* mercury(II) bromide iodide [Cmc2_1], (001) surface: r2SCAN+rVV10 E_surf 0.11 J/m2
* Bi2Pd3Sr [C2/m], (40-1) surface: r2SCAN E_surf 0.77 J/m2
* InCd2LiSe4 [Pmn2_1], (110) surface: r2SCAN E_surf 0.32 J/m2
* InCoHf2 [C2/m], (10-1) surface, no spin: r2SCAN+rVV10 E_surf 1.97 J/m2
* Pt3MoSi4 [Pnma], (210) surface: r2SCAN E_surf 1.86 J/m2
* TlLu3 [P6_3/mmc], (10-10) surface: r2SCAN E_surf 0.98 J/m2
* Bi8Se7 [P-3m1], (0001) surface: r2SCAN+rVV10 E_surf 0.15 J/m2
* ordered MgTe0.8S0.2 [I-4], (211) surface: r2SCAN+rVV10 E_surf 0.62 J/m2
* Sc2TiIr5B2 [P4/mbm], (101) surface: r2SCAN E_surf 2.59 J/m2
* Tl2CdSiTe4 [I-42m], (310) surface: r2SCAN+rVV10 E_surf 0.37 J/m2
* Si2BP [I-42d], (211) surface: r2SCAN (remark: may be polar) E_surf 1.80 J/m2
* ordered TlSe0.5S0.5 [Fmmm], (133) surface: r2SCAN E_surf 0.25 J/m2
* C15 W2Hf [Fd-3m], (211) surface: r2SCAN E_surf 3.36 J/m2
* CrScC2 [P6_3/mmc], (10-12) surface: r2SCAN E_surf 2.07 J/m2
* InMoO3 [P21/m], (001) surface: r2SCAN+U+rVV10 E_surf 0.47 J/m2
* gadolinium oxyorthosilicate [P2_1/c], (10-2) surface: r2SCAN E_surf 0.94 J/m2
* ordered ZnSe0.25S0.75 [P-43m], (331) surface: r2SCAN E_surf 0.68 J/m2
* Ba3N [P6_3/mcm], (11-20) surface: r2SCAN+rVV10 E_surf 0.32 J/m2
* Pt8Ba8Te8SeO47 [P1], (11-1) surface: r2SCAN (remark: may be polar) E_surf 0.98 J/m2
* Pt3Fe2 [Fdd2], (010) surface: r2SCAN E_surf 1.93 J/m2
* yttrium lithium fluoride [I4_1/a], (100) surface: r2SCAN E_surf 0.74 J/m2
* Mn2LaSi2 [I4/mmm], (103) surface, no spin: r2SCAN E_surf 1.47 J/m2
* scheelite-type strontium molybdate, (101) surface: r2SCAN+rVV10 E_surf 0.81 J/m2
* Pt4B3 [C2/c], (10-1) surface: r2SCAN E_surf 0.92 J/m2
* ZrTaN [P4/nmm], (210) surface: PBEsol E_surf 2.48 J/m2
* Au6Pd [R-3m], (11-20) surface: PBEsol E_surf 1.17 J/m2
* Ti2P [P-62m], (10-10) surface: r2SCAN E_surf 1.94 J/m2
* cesium oxotetrafluorovanadate(V) [Pnma], (001) surface: r2SCAN E_surf 0.11 J/m2
* AlCr2B2 MAB phase, (061) surface: r2SCAN E_surf 2.42 J/m2
* Cd2Sn2As3P [C2], (20-1) surface: r2SCAN+rVV10 E_surf 0.73 J/m2
* Cr5B3 [I4/mcm], (111) surface, no spin: r2SCAN E_surf 3.84 J/m2
* Pd9ZnSb2 [P4/mmm], (113) surface: PBEsol E_surf 1.36 J/m2